Task: estimate the DFT-PBEsol result for RbAgI2 [I-4m2].
Answer: hole mass (harmonic mean over directions) 0.569 m_e, shear modulus (Hill average) 6.38 GPa, Young's modulus (Hill average) 17.20 GPa, elastic constant C11 29.57 GPa and elastic constant C12 9.38 GPa

Q: What does DFT (LDA) give for a neutral Al-on-Ga antisite (site 1 of 2) in InGa2Al5P8 [Pm] (32-atom cell, from the pure elements) (remark: doubtful: it includes the strain energy of another functional's geometry)?
A: The formation energy is -0.42 eV.

Task: estimate the DFT-PBEsol result for EuH2C2O6 [Amm2].
Answer: calculated widest gap near the Fermi level 2.645 eV and calculated gap between filled and empty levels 0.000 eV

Task: estimate the hybrid DFT (HSE06) result for V_In^{0} in MgIr2In [Fm-3m] (32-atom cell, from the pure elements) (remark: doubtful: it includes the strain energy of another functional's geometry).
Answer: formation energy 4.95 eV

Task: estimate the PET-OMat-S (machine-learned potential) result for V_Mo^{0} in Mo2Ru3Si3Ge2 [P2/m] (30-atom cell, from the pure elements).
Answer: formation energy 0.90 eV

Task: estimate the DFT-PBEsol result for Sc3C [R-3m].
Answer: bulk modulus 72 GPa

Task: estimate the optB88-vdW result for CuAl2AsSe2 [F222].
Answer: electron effective mass 0.14 m_e

Q: What does hybrid DFT (HSE06) give for a (010) slab of Ca6S5 [C2/m] (6.0 Å film)?
A: The surface energy is 1.01 J/m2.

Q: What does PBEsol+D3(BJ) give for Cs4AsP5 [Cm]?
A: The hole mass (harmonic mean over directions) is 0.597 m_e.

Q: What does PET-OMAD-S (machine-learned potential) give for Hf2MoSi2 [P4/mbm]?
A: The volume is 16.3 Å³/atom.

Task: estimate the r2SCAN+D4 result for Ga_C in Sr2CN2ClBr [Cm] (25% Ga).
Answer: calculated widest gap near the Fermi level 3.396 eV and calculated gap between filled and empty levels 0.625 eV

Task: estimate the hybrid DFT (HSE06) result for V_Si^{0} in Mg2RhSi [P63/mmc] (32-atom cell) (remark: doubtful).
Answer: density of states within about 0.4 eV of the Fermi level 0.244 states/eV per atom

Task: estimate the DFT (r2SCAN) result for HoNi4Au [F-43m].
Answer: density of states within about 0.4 eV of the Fermi level 1.043 states/eV per atom, spin polarisation near the Fermi level -46.69 % and largest spin moment on one atom 3.836 μB

Q: What does DFT (r2SCAN) give for CaCo4In6 [I-42m]?
A: The density of states within about 0.4 eV of the Fermi level is 0.521 states/eV per atom, the spin polarisation near the Fermi level is -37.40 % and the largest spin moment on one atom is 1.612 μB.

Q: What does EAM (force field) give for Co2Pt2NiAl [P4mm] (remark: doubtful: it relaxed to a cell whose proportions differ from the given one's by over 8%; without LO-TO splitting)?
A: The highest zone-center phonon is 289 cm-1.

Q: What does HSE03 give for MgCuInTe3 [Cm]?
A: The calculated smallest direct gap is 1.222 eV.

Q: What does PBEsol+DMFT give for the (100) surface of FePt2Ni6 [C2/m] (7.7 Å film)?
A: The largest lasting moment of a d shell in the paramagnet is 2.678 μB and the largest instantaneous moment of a d shell is 2.854 μB.

Task: estimate the DFT-PBEsol result for GdAl3C3 [P63/mmc].
Answer: density of states within about 0.4 eV of the Fermi level 0.068 states/eV per atom, spin polarisation near the Fermi level 55.38 % and largest spin moment on one atom 6.901 μB

Q: What does hybrid DFT (HSE06) give for MgCdHf2Pt3 [Pm]?
A: The density of states within about 0.4 eV of the Fermi level is 0.250 states/eV per atom and the energy of mixing from Mg2Hf2Pt3 and Cd2Hf2Pt3 in the R3m structure is -2.747 meV/atom.

Q: What does hybrid DFT (HSE06) give for a (100) slab of AgVF6 [C2/m] (3.9 Å film)?
A: The ionization potential is 8.53 eV.

Task: estimate the DFT (r2SCAN) result for V_Nb^{0} in ZrNbSi2As2 [P4mm] (24-atom cell, from the pure elements).
Answer: formation energy 4.24 eV

Q: What does DFT (LDA) give for V_O^{0} (next to 2 Ta) in K4Ta3NbO12 [Im-3m] (40-atom cell)?
A: The net spin moment of the cell is 0.001 μB and the largest spin moment on one atom is 0.000 μB.

Q: What does SevenNet-l3i5 (machine-learned potential) give for Ca3MgO8 [R-3]?
A: The formation energy is -1.86 eV/atom.

Q: What does DFT (r2SCAN) give for full-Heusler ScPd2Sn?
A: The density of states within about 0.4 eV of the Fermi level is 0.453 states/eV per atom.